Computed values

* tetragonal LuCoIrGe₂ in I-4m2, tetragonal: GGA-PBEsol lowest optical phonon frequency at Γ (imaginary shown as negative) 92.38 cm-1
* trigonal Ba₃FeBi₂O₉ in P-3m1, trigonal, at 1.5 GPa: AM05+U density of electronic states g(E) within roughly 0.4 eV on either side of the Fermi level 0.082 states/eV per atom, spin polarisation in the vicinity of the Fermi level -39.36 %, maximum atom-resolved spin moment 4.150 μB
* orthorhombic RhAu in Fddd, orthorhombic: r2SCAN meta-GGA magnetic moment per atom 0.54 μB/atom
* Y6InSnC2 in Fm-3m: GGA-PBEsol ΔE_f -0.68 eV per atom
* tetragonal AgHg₂GaSe₄ in I-42m, tetragonal: DFT-LDA bulk modulus B_0 61 GPa
* rhombohedral Y₄InAl₂N₇ in R3m, rhombohedral: r2SCAN meta-GGA lowest optical phonon frequency at Γ (imaginary shown as negative) 64.02 cm-1
* BaInGaTe4 in P-42m: r2SCAN meta-GGA (remark: doubtful) static dielectric constant ε_0 11.3
* orthorhombic NbRuIrCo in Pmmm, orthorhombic, +1.6% isotropic strain within the (001) plane: vdW-DF-C09 density of electronic states g(E) within roughly 0.2 eV on either side of the Fermi level 0.840 states/eV per atom, average Fermi velocity 4.154 10⁵ m/s, strain-induced change in total energy 9.512 meV/atom, average in-plane stress (σ_xx + σ_yy)/2 (tensile > 0) 6.738 GPa